DFT results

r²SCAN gives LiSrN [Pnma] a density of 3.64 g/cm³, an energy above competing phases of -12 meV/atom and a cohesive energy of 3.33 eV/atom.
r²SCAN+rVV10 gives SrGaZrN3 [R3m] a density of 5.95 g/cm³ and a cohesive energy of 5.47 eV/atom.